First-principles data

2H-YCuO₂ (#194), +1.6% strain applied along the [0001] axis by PBEsol => calculated VBM–CBM gap 2.67 eV [experimental value: unstrained YCuO2 (phase not stated): optical gap = 3.5 eV]
Heusler TiCu₂Al, +1.5% strain applied along the [110] axis by HSE06 (remark: without LO-TO splitting) => top zone-centre optical mode 301 1/cm
monoclinic ordered Ga₀.₇₅In₀.₂₅As₀.₂₅Sb₀.₅P₀.₂₅ (#6) by PET-OMAD-S (machine-learned potential) => incompressibility 55 GPa
orthorhombic KNbO₃, +0.8% (010) biaxial strain by optB88-vdW => calculated VBM–CBM gap 1.97 eV
trigonal Ti₃Al₃Si₂C₄ (#164) by AM05 => formation energy -0.30 eV/atom
triclinic Cd₂Zn₄SeS₅ (#1) by PET-MAD-S 1.6 (machine-learned potential) => formation energy -0.93 eV/atom
Nb4MoWC2N4 (Cm) by r²SCAN+SOC => density of states within about 0.4 eV of the Fermi energy 0.177 states/eV per atom, energy relative to the composition-weighted average of Nb₂WCN₂ and Nb₂MoCN₂ in their Amm2 forms -0.737 meV atom⁻¹
Zr2AuAs4 (P-4m2) by r2SCAN => V/N 19.6 Å³ per atom
rhombohedral SnSb₂Te₄ (#166), uniaxial strain ∥ [11̄00]: -1.5%, transverse dimensions constant by LC-ωPBE => calculated min. direct gap 3.403 eV
cubic Ag₃TlTiS₄ (#215) by DSH => calculated VBM–CBM gap 3.18 eV
Na6OTe2 (Fm-3m) by HSE06 => calculated VBM–CBM gap 1.46 eV
orthorhombic TiNb₃B₄ (#25) by PBEsol => formation energy -0.87 eV/atom